Sb2Se3 in No. 62 / BLYP+D3(BJ) (remark: doubtful: it includes the strain energy of another functional's geometry) / formation energy from the elements: -0.28 eV per atom [experiment: formation enthalpy -127.6 kJ/mol, or -0.2645 eV/atom (orthorhombic, 298 K)]
Sc3InN4 in No. 221 / DFT (LDA) / formation energy from the elements: -1.69 eV per atom
Mn2PBr in R-3m / DFT-PBEsol (remark: not the ground state) / formation energy from the elements: -0.24 eV per atom
Ge3Sn3N8 in No. 6 / DFT (LDA) / formation energy from the elements: -0.08 eV per atom
PtTiSi in No. 216 / PET-OMat-S (machine-learned potential) / formation energy from the elements: -0.62 eV per atom
WMn2Al in Fm-3m / DFT-PBE / formation energy from the elements: -0.22 eV per atom
Pt2SbAs in No. 187 / DFT-PBEsol / formation energy from the elements: -0.32 eV per atom
Rb2TaNbO6 in No. 6 / MACE-MPA-0 (machine-learned potential) (remark: doubtful: it relaxed to a cell whose proportions differ from the given one's by over 8%) / formation energy from the elements: -2.62 eV per atom
TiCoCuAl in No. 99 / PET-OMat-S (machine-learned potential) / formation energy from the elements: -0.37 eV per atom
ScLaTiAlO6 in R3 / DFT-r2SCAN (remark: doubtful: it includes the strain energy of another functional's geometry) / formation energy from the elements: -3.44 eV per atom
Pb2ZrTiO6 in No. 107 / DFT-PBEsol / formation energy from the elements: -2.45 eV per atom
Sc3Si6N11 in No. 100 / PBE+rVV10L (remark: doubtful: it includes the strain energy of another functional's geometry) / formation energy from the elements: -1.28 eV per atom
Sc3YGaN5 in No. 8 / DFT-PBE (remark: doubtful: it includes the strain energy of another functional's geometry) / formation energy from the elements: -1.64 eV per atom
CaSrF2I2 in No. 166 / PET-MAD-S 1.6+D3(BJ) (machine-learned potential) / formation energy from the elements: -3.05 eV per atom
MoSeTe in No. 186 / PET-OMat-S+D3(BJ) (machine-learned potential) / formation energy from the elements: -0.46 eV per atom
Ti3Mo3Al2C4 in No. 156 / DFT-r2SCAN / formation energy from the elements: -0.56 eV per atom
PbSrHf2O6 in No. 225 / DFT (LDA) / formation energy from the elements: -3.34 eV per atom
CoRhO3 in Cmcm / PBE+U / formation energy from the elements: -1.19 eV per atom
Mn6AlSn in No. 187 / DFT-PBE (remark: not the ground state) / formation energy from the elements: 0.06 eV per atom
Cs3Sr in No. 221 / SCAN / formation energy from the elements: 0.14 eV per atom
CrNb3S6 in No. 182, FM ordering / DFT-PBEsol (remark: doubtful: the cell isn't fully relaxed) / formation energy from the elements: -1.17 eV per atom
ZrCo6Ge6 in No. 191 / MACE-MPA-0 (machine-learned potential) / formation energy from the elements: -0.34 eV per atom
LaScAl2O6 in No. 155 / LAK (remark: doubtful: it includes the strain energy of another functional's geometry) / formation energy from the elements: -3.52 eV per atom
Lu3C2I in P-3m1 / DFT-r2SCAN / formation energy from the elements: -0.91 eV per atom